{"formula": "MoO(NH3)Cl3* dissociation to MoO(NH3)Cl2* and Cl* on the Mo/N termination of β-Mo2N(001)", "xc": "rev-vdW-DF2", "Mo-Cl distance in the transition state (breaking bond) [Å]": 2.96, "magnitude of the transition state's imaginary frequency (rigid slab) [cm-1]": 113, "net Bader charge on the adsorbate in the transition state [e]": -1.40, "zero-point correction to the forward barrier [eV]": -0.02}
{"formula": "the reaction MoCl5* → MoCl4* + Cl* on Mo(110) precovered with 10.7 H per nm²", "case": "1.12 nm² cell", "xc": "rev-vdW-DF2", "remark": "the saddle has no imaginary mode on a rigid slab; the layer rearranges into a higher form than its reference, and a lower one may exist", "Mo-Cl distance in the transition state (breaking bond) [Å]": 3.17, "net Bader charge on the adsorbate in the transition state [e]": -1.67, "zero-point correction to the forward barrier [eV]": 0.00}